Compound	Case	Method	Remark	Spin moment of the ferromagnetic slab after coating minus that before [μB per molecule]
bare Ni(111) substrate	ordered monolayer of the carboxylic acid C7H5F9O2 (R-COOH → RCOO* + ½ H2, R = 1H,1H,2H,2H-perfluorohexyl), 2.75 molecules per nm², 1 per cell	r2SCAN+rVV10 on rev-vdW-DF2 geometries	not checked against measurements; uncertain by about 0.2 μB	0.4